DFT results

RbKCu4Cl4I2 [Pm] (+1.5% biaxial strain in the (100) plane) was studied in PBEsol, where its electron effective mass equals 0.36 m_e. Within rMGGAC, C₂H₆Zn [P2₁/c] (at 4 GPa) is found to have an electron effective mass of 0.88 m_e. Zn₂GeSiN₄ [I-4] was studied in PBEsol, where its electron effective mass equals 0.25 m_e. Within MS-PBEl, Be₂Hg₃S₄Se [Imm2] is found to have an electron effective mass of 0.13 m_e. Within PBEsol, B₆As₅Sb [Pm] (-2% biaxial strain in the (100) plane) is found to have an electron effective mass of 0.30 m_e. Within HSE06+D3(BJ), C4H9NO2Se [P-1] (-1% uniaxial strain along [010]) (remark: doubtful) is found to have an electron effective mass of 1.97 m_e. C4H5N3O2 [P1] was studied in r²SCAN+D3(BJ)-ATM (remark: doubtful), where its electron effective mass equals 2.70 m_e. TeOBr₄ [I4/m] was studied in r²SCAN+rVV10 (remark: doubtful), where its electron effective mass equals 0.45 m_e. Fr₂NiH₄ [I4/mmm] (on the lattice of Fr2PtH4) was studied in PBEsol, where its electron effective mass equals 0.54 m_e. Rb₂CaSe₂O₈ [R-3m] (on the lattice of Rb2PbSe2O8) was studied in OFR2, where its electron effective mass equals 0.51 m_e. Ba₂Sc₂O₅ [P4/mmm] was studied in r²SCAN+rVV10, where its electron effective mass equals 0.72 m_e. Within LDA, C₄H₄O₂ [P-1] (at 4 GPa) (remark: doubtful) is found to have an electron effective mass of 2.56 m_e. AuCrS₂ [P2/c] was studied in HSE06 (remark: not the ground state), where its electron effective mass equals 0.31 m_e. Within rVV10, C₄H₁₂I₄N₂ [P-1] (remark: doubtful) is found to have an electron effective mass of 1.25 m_e. C₂H₇N₃O₂ [P-1] (at 3 GPa) was studied in rVV10, where its electron effective mass equals 2.97 m_e. Ba₂TlNbO₆ [Fm-3m] was studied in PBEsol, where its electron effective mass equals 0.33 m_e. Ba₂MgMoO₆ [Fm-3m] was studied in HSE06, where its electron effective mass equals 1.05 m_e. HfSiO₄ [I4₁/amd] (-0.75% uniaxial strain along [110]) was studied in PBEsol (remark: doubtful), where its electron effective mass equals 1.56 m_e. Within SOGGA11, C₁₀H₆O₆ [C2/c] (at 6 GPa) is found to have an electron effective mass of 2.37 m_e. Within r2SCAN, Mg₂Cd₃ZnS₆ [P2/m] is found to have an electron effective mass of 0.23 m_e. Within PBEsol, Al₆GaP₄As₃ [R3m] (+1.6% biaxial strain in the (0001) plane) is found to have an electron effective mass of 0.34 m_e. Within TM, AlGeTaO6 [P42nm] is found to have an electron effective mass of 0.73 m_e. zinc blende ZnTe was studied in PBEsol, where its electron effective mass equals 0.08 m_e. Experiment gives it an electron mass of 0.122 m_e (cubic). Ba2Al2O5 [P4/mmm] (on the lattice of Ba2Sc2O5) was studied in LDA, where its electron effective mass equals 0.32 m_e. SrMg₃PbN₄ [Cm] (+1.5% uniaxial strain along [001]) was studied in PBEsol, where its electron effective mass equals 0.12 m_e. BaSiO₃ [Pm-3m] (on the lattice of SrSiO3) was studied in GAM, where its electron effective mass equals 0.28 m_e. PbS [R3m] was studied in PBEsol, where its electron effective mass equals 0.84 m_e. When PbS (halite, Fm-3m) is measured, the electron mass is 0.16 m_e (density-of-states). Within r2SCAN, CdSiSbAs [I2₁2₁2₁] is found to have an electron effective mass of 0.06 m_e. C₁₀H₆Cl₂N₂S₂ [P-1] (at 1 GPa) was studied in SCAN+rVV10, where its electron effective mass equals 0.85 m_e. Within mBEEF, Sr₃ZnS₄ [P4/mmm] is found to have an electron effective mass of 0.33 m_e. C₆H₄S₄ [P2₁/c] was studied in r²SCAN+rVV10 (remark: doubtful), where its electron effective mass equals 1.33 m_e. Within HSE06, LuBiC₃N₆ [R3] (-2% biaxial strain in the (0001) plane) is found to have an electron effective mass of 1.04 m_e.